HSE06 on r²SCAN geometries gives a Zn atom (bonded to 4 O; to 5 O without the defect; 2.24 Å from the defect) at an O vacancy (charge 0; the missing O was bonded to 2 In and 1 Zn; nearest metals In at 1.6 Å, In at 1.7 Å, Zn at 2.2 Å, Ga at 3.2 Å and Zn at 3.3 Å) in low-density amorphous InGaZnO4 (5.24 g/cm³) (remark: such values missed their lab check; a learned potential made the glass) a quadrupole coupling C_Q of ⁶⁷Zn of 25.6 MHz.